Simulation summary

Q: What does GGA-PBE give for CrFeF6 in R-3?
A: The cell volume per atom is 13.1 Å³ per atom.